Calculations on alpha-iron disilicide (uniaxial [001] strain of +1%) with r²SCAN yield a N(E) within ~0.2 eV of E$_F$ of 0.382 states/eV per atom, a ⟨v$_F$⟩ of 2.638 10⁵ m/s, a total energy per atom referenced to zero strain of 1.678 meV atom⁻¹ and a uniaxial stress (tension positive) of 4.365 GPa.